PBEsol predicts that Hg2Li2PSb (space group R3m, no. 160) (-0.5% uniaxial strain along [1-100]) (remark: without LO-TO splitting) has a highest optical phonon frequency at Γ of 301 cm^-1.
PBEsol gives Nb2Ru (space group P-3m1) (remark: without LO-TO splitting) a highest optical phonon frequency at Γ of 249 cm^-1.
r2SCAN gives Ru5Ge (space group P2/m) (-1% uniaxial strain along [010]) (remark: without LO-TO splitting) a highest optical phonon frequency at Γ of 245 cm^-1.
r2SCAN gives AgCs2LiO4Th (space group Cm, no. 8) (remark: without LO-TO splitting) a highest optical phonon frequency at Γ of 592 cm^-1.
PET-MAD-S 1.6+D3(BJ) (machine-learned potential) gives CdHg2S5SeZn3 (space group Cm, no. 8) (+1.2% biaxial strain in the (001) plane) (remark: without LO-TO splitting) a highest optical phonon frequency at Γ of 319 cm^-1.
MACE-MPA-0 (machine-learned potential) predicts that Ge4Ir4LaSr (space group Cmmm, no. 65) (remark: without LO-TO splitting) has a highest optical phonon frequency at Γ of 220 cm^-1.
r2SCAN predicts that AlNbO4 (space group P2/c, no. 13) (-1% biaxial strain in the (100) plane) (remark: without LO-TO splitting) has a highest optical phonon frequency at Γ of 851 cm^-1.
BEEF-vdW gives Co3S4V (space group P-43m, no. 215) (remark: without LO-TO splitting) a highest optical phonon frequency at Γ of 455 cm^-1.
vdW-DF2 predicts that CdHg2STe3Zn (space group Amm2, no. 38) (-2.4% biaxial strain in the (001) plane) (remark: without LO-TO splitting) has a highest optical phonon frequency at Γ of 201 cm^-1.
PET-MAD-S 1.6+D3(BJ) (machine-learned potential) gives PdPtSn2S8 (space group P-1) (+1.2% biaxial strain in the (100) plane) (remark: without LO-TO splitting) a highest optical phonon frequency at Γ of 337 cm^-1.
HSE06 predicts that CoCu3 (space group Pmmm, no. 47) (remark: without LO-TO splitting) has a highest optical phonon frequency at Γ of 242 cm^-1.
PBEsol gives Mo2Ta2W (space group I4mm, no. 107) (remark: without LO-TO splitting) a highest optical phonon frequency at Γ of 248 cm^-1.
PBEsol predicts that As2BiY3 (space group P-3m1, no. 164) (+1.6% biaxial strain in the (0001) plane) (remark: without LO-TO splitting) has a highest optical phonon frequency at Γ of 195 cm^-1.
PBEsol predicts that LaMgNi2P2 (space group P-3m1, no. 164) (-0.5% biaxial strain in the (11-20) plane) (remark: without LO-TO splitting) has a highest optical phonon frequency at Γ of 334 cm^-1.
r2SCAN gives Ba3S9SrTa2 (space group P-3m1, no. 164) (remark: without LO-TO splitting) a highest optical phonon frequency at Γ of 456 cm^-1.
r2SCAN+D3(BJ) predicts that C2ClNO (space group P-1) (at 1.5 GPa) (remark: without LO-TO splitting) has a highest optical phonon frequency at Γ of 2308 cm^-1.